HSE06 with spin-orbit coupling where it matters gives SrDy2O4 in #62 (remark: without spin-orbit coupling) a mean electron mass of 0.75 m_e.
HSE06 with spin-orbit coupling where it matters, over all directions gives NaSbSe2 in #227 (carriers: both) a mean electron mass of 0.29 m_e.
r2SCAN gives lithium gallate (LiGaO2) in #122 a mean electron mass of 0.42 m_e.
r2SCAN predicts that Sr2H2O in P-3m1 has a mean electron mass of 0.83 m_e.
HSE06 with spin-orbit coupling where it matters, over all directions gives GeSe in Pmc21 (carriers: electrons) a mean electron mass of 0.21 m_e.
HSE06 with spin-orbit coupling where it matters, over all directions gives GeRuS in #31 a mean electron mass of 0.70 m_e.
HSE06 with spin-orbit coupling where it matters, over all directions gives RbYTe2 in P63/mmc a mean electron mass of 0.52 m_e.
r2SCAN+rVV10, without spin-orbit coupling, over all directions predicts that Bi2HfO4S in Pc has a mean electron mass of 0.32 m_e.
HSE06 with spin-orbit coupling where it matters gives TlGaO2 in #46 (carriers: electrons) a mean electron mass of 0.49 m_e.
r2SCAN, without spin-orbit coupling, over all directions predicts that thallium(III) fluoride (TlF3) in #167 has a mean electron mass of 0.49 m_e.
HSE06 with spin-orbit coupling where it matters gives α-lanthanum disulfide (carriers: electrons) a mean electron mass of 0.40 m_e.
HSE06 with spin-orbit coupling where it matters, over all directions predicts that PtGeIrAsS2 in Pc (carriers: electrons) has a mean electron mass of 0.49 m_e.